| crystal | symmetry | functional | result |
|---|---|---|---|
| BaAgIn2Sn | I4mm | r²SCAN | EFG tensor eigenvalue Vzz for Ba 4.71 ×10²¹ V/m²; Ba quadrupolar asymmetry parameter ηQ 0.00; Ba NQCC (absolute value) 26.9 MHz; position of the highest-frequency peak in the barium NQR spectrum 13.4 MHz; EFG tensor eigenvalue Vzz for Ag -3.85 ×10²¹ V/m²; Ag quadrupolar asymmetry parameter ηQ 0.00 |
| B₃FeIr₃Rh | Pmmm | r²SCAN | DOS at EF with SOC 0.35 per eV per atom; cohesive energy including spin-orbit coupling 6.21 eV atom⁻¹ |